First-principles data

At the HSE06 on r2SCAN geometries level, an O atom (bonded to 1 In, 1 Ga and 2 Zn; 3.54 Å from the defect) at interstitial H (charge +1; as a hydroxyl; nearest metals In at 2.6 Å, In at 2.6 Å, Ga at 2.8 Å, Zn at 3.1 Å and In at 3.1 Å) in amorphous InGaZnO4 of low density (5.53 g/cm³) (remark: such values missed their lab check; a learned potential made the glass; includes a lasting rearrangement of the glass) shows a quadrupole coupling C_Q of ¹⁷O of 2.85 MHz. At the LAK on r2SCAN geometries level, an O atom (bonded to 2 Ga and 2 Zn; 3.61 Å from the defect) at interstitial H (charge -1; as H on metal; nearest metals Ga at 1.7 Å, Zn at 1.7 Å, Ga at 2.5 Å, Zn at 2.7 Å and Ga at 3.0 Å) in amorphous In-Ga-Zn-O (In:Ga:Zn = 1:2:1) (remark: such values missed their lab check; a learned potential made the glass; usually not the lowest form at this charge; includes a lasting rearrangement of the glass; the sign means little, as η is near 1) shows a quadrupole coupling C_Q of ¹⁷O of 3.57 MHz.